Simulation summary

formula & case & method & distance from F to Be (the 3 nearest Be) [Å] & stretching force constant between F and Be (the 3 nearest Be) [eV/Å²] & distance from F to O (the 3 nearest O) [Å] & stretching force constant between F and O (the 3 nearest O) [eV/Å²] & distance from F to O (the 4th to 6th nearest O) [Å] & stretching force constant between F and O (the 4th to 6th nearest O) [eV/Å²] \\
\hline
wurtzite BeO & F in an interstitial position, in the q = -1 charge state & HSE06 & 1.58 & 6.3 & 2.08 & 13.4 & 2.10 & 12.3 \\